Within r²SCAN, a neutral Mg-on-Au antisite (Mg_Au) in MgBe₄Au₃ (space group R3, #146) (relative to the pure elements, supercell of 32 atoms) (remark: doubtful: it includes the strain energy of another functional's geometry) is found to have a defect formation energy of 0.82 eV.
A neutral In-on-Cd antisite (In_Cd) in CdInAlO₄ (space group R3m, #160) (relative to the pure elements, supercell of 28 atoms) was studied in PBE, where its defect formation energy equals -0.50 eV.
Within MACE-MPA-0+D3(BJ) (machine-learned potential), a neutral Ti vacancy defect (Vac_Ti) (site 1 of 2) in ordered Hf₀.₂₅Zr₀.₂₅Ti₀.₅O₂ (space group Cm, #8) (relative to the pure elements, supercell of 36 atoms) is found to have a defect formation energy of 14.21 eV.
A neutral native Al interstitial (Alᵢ) in ordered Ga₀.₇₅Al₀.₂₅P (space group Amm2, #38) (relative to the pure elements, supercell of 32 atoms) was studied in PET-OMat-S (machine-learned potential), where its defect formation energy equals 2.73 eV.